{"compound": "tetragonal Zn₂TiO₄", "space_group": "P4₃22", "system": "neutral hydrogen interstitial defect (Hᵢ), 28-atom cell, from the pure elements", "method": "LDA", "remark": "doubtful: it includes the strain energy of another functional's geometry", "energy of formation [eV]": 0.8}
{"compound": "AlB₃N₄", "system": "two-dimensional crystal", "method": "PBEsol", "remark": "doubtful: the cell and its end members may not have kept one structure", "enthalpy of mixing from the two-dimensional end members BN and AlN of the same structure type [meV/atom]": 261.6}
{"compound": "rhombohedral RuSi", "space_group": "R-3m", "method": "PBEsol", "mean density of states in a window of roughly ±0.4 eV centred on E_F [states/eV per atom]": 0.153, "directionally averaged resistivity–mean free path product [10⁻¹⁶ Ω m²]": 16.89, "basal-plane ρλ [10⁻¹⁶ Ω m²]": 16.83, "ρ_0λ along c [10⁻¹⁶ Ω m²]": 17.02}
{"compound": "B2 WMo", "space_group": "Pm-3m", "system": "(110) surface, 11.1 Å film", "method": "EAM (force field)", "surface energy γ [J m-2]": 2.4}
{"compound": "monoclinic In₄BP₅", "space_group": "Cm", "method": "vdW-DF-C09", "calculated bandgap energy [eV]": 0.2}
{"compound": "rhombohedral Ag₂TaSbO₆", "space_group": "R-3", "method": "PBE", "electron effective mass [mₑ]": 0.29}
{"compound": "Ti2PtNiSi2", "space_group": "Pmn21", "system": "(100) surface, 7.4 Å film", "method": "LDA", "calculated bandgap energy [eV]": 0.0}
{"compound": "trigonal RhAsI", "space_group": "P3m1", "system": "tin incorporated on the arsenic sublattice (Sn_As), 1 in 9", "method": "PBE+D3(BJ)", "remark": "doubtful", "unit-cell parameter c [Å]": 5.368}
{"compound": "In3GaSe3S", "system": "sheet", "method": "r2SCAN", "remark": "doubtful", "electron affinity χ [eV]": 4.4}
{"compound": "Pb4Te3S", "space_group": "Pm-3m", "method": "HSEsol", "calculated bandgap energy [eV]": 0.4}
{"compound": "Nb2W2MoS10", "system": "As substituting for S (site 4 of 5) in a sheet, 1 in 20", "method": "PBEsol", "energy of substitution [eV]": 2.2}
{"compound": "NaLi2Ag2F5", "space_group": "Imm2", "method": "vdW-DF", "formation energy from the elements [eV/atom]": -2.3}
{"compound": "monoclinic AlIn₃PAs₃", "space_group": "Pm", "method": "PBEsol", "highest zone-center phonon frequency of the computed cell [1/cm]": 389.8, "ΔH_mix relative to In₄PAs₃ (Pm) and Al₄PAs₃ (Pm) [meV/atom]": 10.11}
{"compound": "trigonal WMoSTe₃", "space_group": "P3m1", "system": "neutral copper interstitial defect (Cuᵢ), 24-atom cell, from the pure elements", "method": "PET-MAD-S 1.6 (machine-learned potential)", "remark": "doubtful: it includes the strain energy of another functional's geometry", "energy of formation [eV]": 1.2}
{"compound": "RbCl", "space_group": "Pm-3m", "system": "(110) surface, 13.7 Å film", "method": "PBEsol+D3", "surface energy γ [J m-2]": 0.4}
{"compound": "α-cristobalite-like CO₂", "space_group": "P4₁2₁2", "system": "(001) face, 4.2 Å film", "method": "PBEsol", "surface energy γ [J m-2]": -0.4}
{"compound": "orthorhombic SnO", "space_group": "Pmn2₁", "system": "two-dimensional crystal, 2 layers", "method": "PBE+D3(BJ)", "cleaving energy [J m-2]": 0.4}
{"compound": "orthorhombic RhCuAl₂", "space_group": "Pmm2", "method": "r2SCAN", "mean density of states in a window of roughly ±0.4 eV centred on E_F [states/eV per atom]": 0.295}
{"compound": "monoclinic Ge₃SiO₈", "space_group": "P2", "system": "neutral oxygen vacancy (V_O) (site 2 of 4), 24-atom cell", "method": "PBE", "average outward breathing displacement of the defect's nearest neighbours [Å]": -0.064, "maximum atomic displacement in the host lattice [Å]": 0.319}
{"compound": "monoclinic Mg₅ZnO₆", "space_group": "C2/m", "system": "(100) face, 12.7 Å film", "method": "LDA+U", "remark": "doubtful: it includes the strain energy of another functional's geometry", "surface energy γ [J m-2]": 1.2}
{"compound": "AuBe5-type ZrCu₅", "system": "neutral nitrogen interstitial defect (Nᵢ), 24-atom cell", "method": "PBEsol", "maximum atomic displacement in the host lattice [Å]": 0.399}
{"compound": "tetragonal Hf₂ZrSnO₈", "space_group": "I-42m", "method": "PBE", "remark": "doubtful: the cell and its end members may not have kept one structure", "ΔH_mix relative to HfZrO₄ (P-4m2) and HfSnO₄ (P-4m2) [meV/atom]": -7.582}
{"compound": "rhombohedral NaTaO₃", "space_group": "R-3", "method": "PW91", "remark": "doubtful", "hole conductivity effective mass (directional harmonic mean) [mₑ]": 2.461}
{"compound": "monoclinic GaAlO₃", "space_group": "Cm", "system": "lead incorporated on the aluminum sublattice (Pb_Al) (4-fold site), 25% Pb", "method": "mBJ", "total spin moment m_s of the cell [Bohr magnetons]": 1, "maximum local spin moment [Bohr magnetons]": 0.234}